Computed values

PBEsol+DMFT predicts that CuO (I41/a) has a highest long-lived on-site d-electron moment in the paramagnetic (PM) phase of 0.058 Bohr magnetons and a maximum short-time (τ = 0) d-shell moment of 0.893 Bohr magnetons.
PBEsol+DMFT gives tetragonal CoPtSi (P4/nmm, no. 129) a highest long-lived on-site d-electron moment in the paramagnetic (PM) phase of 0.225 Bohr magnetons, a maximum short-time (τ = 0) d-shell moment of 1.358 Bohr magnetons and a quasiparticle mass renormalisation of 1.381.